Calculated properties

Formula	Symmetry	System	Functional	Remark	Isotropic ¹¹⁵In hyperfine coupling a [MHz]	Axial ¹¹⁵In hyperfine coupling b (A∥ = a + 2b) [MHz]
InGaZnO4	P2/m	Zn on In's site, Ga and Zn ordered in rows, charge 0, spin 1/2, on the In site with 6 O at a mean 2.19 Å, about C2h symmetry, nucleus: In with 6 O at 2.16 to 2.23 Å, 2.18 Å from the atom with the most spin, mean of 4 alike	hybrid DFT (HSE06)	the isotropic part lacks core polarization	-37.2	-0.34